First-principles data

Task: estimate the PBE0-D3(BJ)//ωB97X-D3(BJ) result for e + Mn(O2CH)2 → O2CH + Mn(O2CH)+ + 2e (dissociative ionization, gas phase) (remark: not checked against measurements).
Answer: thermochemical threshold energy at 0 K 12.04 eV

Q: What does B2GP-PLYP-D3(BJ)//ωB97X-D3(BJ) give for the gas-phase ion-pair formation e⁻ + ScI2 → ScI⁺ + I⁻ + e⁻ (remark: not checked against measurements)?
A: The thermochemical threshold energy at 0 K is 7.21 eV.

Q: What does PBE0-D3(BJ)//ωB97X-D3(BJ) give for the gas-phase dissociative ionization e⁻ + TiCl3(OCH2CF3) → TiCl2(OCH2CF3) + Cl⁺ + 2 e⁻ (remark: not checked against measurements)?
A: The thermochemical threshold energy at 0 K is 16.86 eV.

Task: estimate the ωB97M-V//ωB97X-D3(BJ) result for the reaction Sn(O2CH)2(g) + e⁻ → Sn(O2CH)⁺(g) + O2CH⁻(g) + e⁻ (remark: not checked against measurements).
Answer: thermochemical threshold energy at 0 K 7.68 eV

Q: What does CCSD(T)//ωB97X-D3(BJ) give for the gas-phase ion-pair formation e⁻ + PH2(OtBu) → PH(OtBu)⁺ + H⁻ + e⁻ (remark: not checked against measurements)?
A: The thermochemical threshold energy at 0 K is 9.88 eV.

Task: estimate the CCSD(T)//ωB97X-D3(BJ) result for e + Zn(GeH3)Cl → GeH3 + ZnCl+ + 2e (dissociative ionization, gas phase) (remark: not checked against measurements).
Answer: thermochemical threshold energy at 0 K 11.92 eV

Q: What does ωB97M-V//ωB97X-D3(BJ) give for the gas-phase dissociative ionization e⁻ + CF3COMe → CF3CO + CH3⁺ + 2 e⁻ (parent molecule: 1,1,1-trifluoroacetone)?
A: The thermochemical threshold energy at 0 K is 13.56 eV.

Q: What does ωB97M-V//ωB97X-D3(BJ) give for the polar dissociation of an isolated GeHF2 molecule to GeF2⁺ and H⁻ by electron impact (remark: not checked against measurements)?
A: The thermochemical threshold energy at 0 K is 11.70 eV.